| compound | space group | theory | remark | result |
|---|---|---|---|---|
| C6O2F4 | P21/c | r²SCAN+rVV10 | - | Bader volume averaged over C sites 7.3 Å3; Bader volume averaged over O sites 16.4 Å3; Bader volume averaged over F sites 15.0 Å3 |
| Ac4NiRhBr2 | #10 | r²SCAN+rVV10 | - | interband part of Im ε(ω) at a photon energy of 0.5 eV 16; interband part of Im ε(ω) at a photon energy of 0.75 eV 24; interband part of Im ε(ω) at a photon energy of 1 eV 21; interband part of Im ε(ω) at a photon energy of 1.25 eV 15; interband part of Im ε(ω) at a photon energy of 1.5 eV 11; interband part of Im ε(ω) at a photon energy of 2 eV 6.9 |
| LiAgMnCl4 | #74 | r²SCAN+U | - | net magnetic moment μ 0.00 μ_B/atom |
| La4SbSe3 | #139 | r²SCAN+rVV10 | metallic, and in good metals electrons carry most of the heat | ratio of bulk modulus to shear modulus 1.93; compressional wave velocity 4.31 km/s; shear sound velocity 2.39 km/s; average sound velocity 2.66 km/s; Debye characteristic temperature 255 K; κ_ph,min 0.53 W/m-K |
| Sc3IrPd2 | #123 | r2SCAN | - | shortest Sc–Ir bond length 2.80 Å; shortest Sc–Pd bond length 2.84 Å |
| BiPCl | #12 | r²SCAN+rVV10 | - | effective hole mass for density of states calculations 1.2 m₀; N_V (300 K) 3.2e+19 per cm³; energy offset between the first and second valence bands 0.40 eV |
| CoSc2TiO6 | #146 | r²SCAN+U | - | bulk modulus B_0 180 GPa |
| Ba3CoN3 | #176 | r2SCAN | - | ΔH_f -0.62 eV per atom |
| Zr4CoP | #124 | r2SCAN | - | interband part of Im ε(ω) at a photon energy of 0.5 eV 95; interband part of Im ε(ω) at a photon energy of 0.75 eV 57; interband part of Im ε(ω) at a photon energy of 1 eV 45; interband part of Im ε(ω) at a photon energy of 1.25 eV 36; interband part of Im ε(ω) at a photon energy of 1.5 eV 28; interband part of Im ε(ω) at a photon energy of 2 eV 21 |
| Ce2RhIn8 | #123 | r2SCAN | - | net magnetic moment μ 0.00 μ_B/atom |
| Sr2AgO2Cl | #166 | r2SCAN | - | conduction-band effective mass 0.74 m₀ |
| NbW3Mo4 | #47 | r2SCAN | - | (ρλ)_max (worst transport axis) 8.93 ×10⁻¹⁶ Ω m² |